Ni4B3 [C2/c] by DFT-PBEsol -> temperature coefficient of resistance (TCR) at 300 K 0.42 % per K, electrical resistivity at 77 K 3.5 uOhm cm, 300 K resistivity of a 8 nm line along the most conductive of the three axes 45 uOhm cm, current-weighted electron mean free path at 300 K 5.8 nm, transport relaxation time τ$_{tr}$ (Drude model, 300 K) 17 fs, Wiedemann–Franz estimate of κ$_e$ at T = 300 K 22 W/m-K
Cs2ZrF6 [P-3m1] by DFT-r2SCAN -> static dielectric constant 7.5